Task: estimate the r2SCAN meta-GGA result for a B-for-C substitution (site 8 of 8) in HfNbV2C4 (space group R3m) (x_B = 4.17%).
Answer: density of states within about 0.4 eV of the Fermi level 0.394 states/eV per atom

Task: estimate the r2SCAN meta-GGA result for the (010) surface of FrRbCu2Te2 (space group Cm) (4.3 Å film).
Answer: ionization potential 4.1 eV

Q: What does r²SCAN+rVV10 give for a Cu-for-Pd substitution (site 2 of 4) in Sr4Pd5Zn3 (space group P-6m2) (site fraction 1/15)?
A: The density of states within about 0.4 eV of the Fermi level is 0.396 states/eV per atom.

Task: estimate the MACE-MPA-0 (machine-learned potential) result for BaMgPdAl (space group R3m).
Answer: shear modulus (Hill average) 16.33 GPa, Young's modulus (Hill average) 41.65 GPa, elastic constant C11 73.72 GPa, elastic constant C12 26.60 GPa, elastic constant C13 18.57 GPa and elastic constant C33 31.53 GPa

Q: What does HSEsol give for a (11-20) slab of MgCd2HgTe4 (≈9-Å-thick layer)?
A: The calculated band gap is 2.1 eV.

Task: estimate the r2SCAN meta-GGA result for MgTi4S8 (space group R-3m).
Answer: density of states within about 0.4 eV of the Fermi level 0.471 states/eV per atom

Q: What does DFT-LDA give for the (001) surface of Rh (space group Fm-3m) (13.2 Å film)?
A: The density of states within about 0.2 eV of the Fermi level is 1.445 states/eV per atom.

Q: What does N12 give for a neutral Ag antisite on the Pt site in Y2PtAg (space group P4/mmm) (32-site supercell, all Δμ = 0 relative to the elemental phases) (remark: doubtful: it includes the strain energy of another functional's geometry)?
A: The formation energy is 1.7 eV.